Simulation summary

GaZrSe (space group P4/nmm, No. 129); HSE; formation energy -1.08 eV atom⁻¹
Zr3Li (space group Cmcm, No. 63); HSE; formation energy 0.25 eV atom⁻¹
In4Te3N (space group Pm-3m, No. 221); MS-B86bl; formation energy 0.35 eV atom⁻¹
CuNa4CsO2Se (space group P4/mmm, No. 123); LDA; formation energy -1.10 eV atom⁻¹
Ga3InPAs3 (space group Pmm2, No. 25); r²SCAN; formation energy -0.43 eV atom⁻¹
Ir3Au (space group R-3m); HSE (remark: doubtful: it includes the strain energy of another functional's geometry); formation energy 0.21 eV atom⁻¹
CdMg2Te3 (space group Cc, No. 9); revTPSS (remark: doubtful: it includes the strain energy of another functional's geometry); formation energy -0.72 eV atom⁻¹
PbSnCu4Te6 (space group Cm, No. 8); N12; formation energy -0.08 eV atom⁻¹